First-principles data

Task: estimate the HISS + one-dimensional multiphonon theory with HSE06 coupling result for the complex formed by substitutional calcium on the gallium site and a vacancy on the gallium sublattice in GaN (net spin moment: 1 μB for charge -1, 2 μB for charge -2, metastable defect configuration for charge -2) (remark: one charge is never the lowest (negative U); the pair isn't bound at some charges; such values missed their lab check badly, and real capture can be far faster).
Answer: direct non-radiative multiphonon capture cross-section for electrons at 300 K, defect initially in charge state -1 1.2e-16 cm²

Task: estimate the HSE06 ΔSCF on r²SCAN geometries result for the complex formed by substitutional hafnium on the zirconium site and hydrogen in an interstitial position in baddeleyite (O2Zr) (charge -1, atom: Hf with 7 O at 2.05 to 2.24 Å, part of the defect) (remark: such values missed their lab check, which had only other elements; the frozen core may make Hf's shifts 10 to 20% too large).
Answer: Hf 4f core-level binding energy shift relative to substitutional Hf on the Zr site in charge state 0 -0.43 eV

Task: estimate the RPBE result for an ordered alloy with Au substituting for 1 of 16 W atoms in W in #229 (uncharged W15Au ordered cell, symmetry Pm-3m).
Answer: average cell edge a reduced to the host unit cell 3.204 Å

Q: What does transition-state theory on HSE06-D3(BJ)//r²SCAN+rVV10 give for the reaction PH2C(CH3)3(g) → PHC(CH3)3* + H* (dissociative adsorption; PHC(CH3)3 goes to the Al atom and H to the As atom) at two bonded surface atoms (bare Al and bare As) on pristine (110) facet of AlAs (1.36 nm² surface cell) (remark: r2SCAN+rVV10 missed its lab check on barriers)?
A: The log10 surface reaction rate constant (s⁻¹, from the adsorbed state, 400 °C) is 2.2, the log10 surface reaction rate constant (s⁻¹, from the adsorbed state, 550 °C) is 4.2 and the log10 surface reaction rate constant (s⁻¹, from the adsorbed state, 700 °C) is 5.6.

Task: estimate the DFT-r2SCAN result for an O atom (bonded to 3 Ga; 2.47 Å from the defect) at interstitial H (charge +1; as a hydroxyl; nearest metals Ga at 2.5 Å, Ga at 2.5 Å, Ga at 2.7 Å, Ga at 2.9 Å and Ga at 3.1 Å) in Ga2O3 in the amorphous phase (remark: such values missed their lab check; a learned potential made the glass).
Answer: ¹⁷O quadrupole coupling C_Q (eQV_zz/h) 5.76 MHz and η (EFG) 0.52

Q: What does r²SCAN on HSE06 geometries give for the complex formed by substitutional boron on the aluminum site and hydrogen in an interstitial position in AlN (charge 0, spin 1/2, about Cs symmetry, nucleus: B with 3 N at 1.60 Å and 2 Al at 2.45 to 2.46 Å, part of the defect and with the most spin) (remark: this charge is never the stable one)?
A: The C_Q(¹¹B) is -0.42 MHz and the integrated spin magnetization in the atom's Voronoi volume is 0.499 electrons.

Q: What does HISS give for an As vacancy near the pseudomorphic In0.5Ga0.5P/GaAs(001) interface (4.9 Å deep in GaAs, measured from interface 1, 4-fold coordinated by Ga) (remark: one site in one model; the defect moves or rebonds away from this site; not converged with the cell's size; the same calculation in HSE06 missed its lab check)?
A: The -1/-3 trap level above the GaAs valence band edge is 1.03 eV.

Task: estimate the r²SCAN+rVV10//rev-vdW-DF2 result for the reaction HfHCp(NH)* → HfH(Cp)* + NH* on Hf/N-terminated HfN(100) (remark: this method puts whole depositions too far uphill).
Answer: reaction energy E_rxn, non-interacting separate adsorbates 1.88 eV